Cr3 Ni1 (No. 223) | DFT-PBEsol | enthalpy of formation 0.05 eV atom⁻¹
Pt2 S2 Se1 Te1 (No. 11) | PET-OMat-S (machine-learned potential) (remark: doubtful: it relaxed to a cell whose proportions differ from the given one's by over 8%) | average volume per atom 23.3 Å^3/atom